Simulation summary

The (0 0 1) surface plane of Sn-Hg-Bi compound Sn2HgBi2 in P-1, #2 (11.5 Å film) was studied in HSE12, where its density of electronic states g(E) within roughly 0.2 eV on either side of the Fermi level equals 0.450 states/eV per atom.

Within r²SCAN+rVV10, a sheet of WReS2Se2 in Cm (2 layers) (remark: doubtful) is found to have a work function Φ of 4.24 eV.

Within PET-OMAD-S (machine-learned potential), Br incorporated on the Se sublattice (Br(Se)) (site 1 of 4) in HfSeTe in P3m1, #156 (1 in 16) (remark: doubtful: it includes the strain energy of another functional's geometry) is found to have an energy of substitution of -0.06 eV.

magnesium mercury telluride (MgHg2Te3) in Imm2, #44 was studied in HSE06, where its E_form equals -0.52 eV per atom.

a (1 1 0)-oriented Ge5Te6 surface in C2/m, #12 (5.8 Å film) was studied in HSE06 (remark: doubtful: this k-mesh is coarse for a metal), where its work function Φ equals 4.90 eV.

The (1 0 1) surface plane of rubidium mercury tin iodide (Rb2Hg2SnI4) in I4/mmm, #139 (6.3 Å film) was studied in PBEsol, where its electron affinity equals 3.56 eV.

A neutral vacant Sn site (Va(Sn)) in MnSn2SbO8 in Cmmm, #65 (24-atom cell) was studied in HSEsol, where its net spin magnetisation per cell equals 4 μ_B and its largest local spin magnetic moment μ_spin equals 3.049 μ_B.

Within PBEsol, Ag incorporated on the In sublattice (Ag(In)) in Ni-In compound Ni3In in P6_3/mmc, #194 (1 in 6) is found to have a density of electronic states g(E) within roughly 0.4 eV on either side of the Fermi level of 1.228 states/eV per atom, a spin polarization near EF of -28.42 % and a largest local spin magnetic moment μ_spin of 0.284 μ_B.

lithium titanium telluride (LiTiTe2) in P-3m1, #164 was studied in LDA, where its calculated band gap equals 0.00 eV.

a (11-20)-oriented In2Al2BAs5 surface in R3m, #160 (4.0 Å film) was studied in HISS, where its electron affinity equals 3.62 eV.

Within HSE06, the Ta-Ru compound Ta3Ru in Pm-3n, #223 is found to have a density of electronic states g(E) within roughly 0.4 eV on either side of the Fermi level of 0.471 states/eV per atom.

A neutral Ta-on-Ru antisite in Ta2RuAl3 in P63/mmc (36-atom cell) was studied in PBEsol, where its density of electronic states g(E) within roughly 0.4 eV on either side of the Fermi level equals 0.651 states/eV per atom.